We ran r2SCAN+rVV10 on the reaction C=C + HF → C(F)-CH of one molecule with one C=C bond in a-C:H network whose H atomic fraction is 36% (represented by C<sub>96</sub>H<sub>54</sub>) (at one 1.35 Å bond picked for a low transition state, with the attacked C bonded to 3 C, and the double bond's other C to 3 C at angles of 109° and 115° to the bond, before the molecule comes) (remark: the glass is a bond-switching model) and found that its Bader atomic charge Q of the attacked carbon centre is 0.01 e and its Bader charge of the double bond's other C is -0.12 e.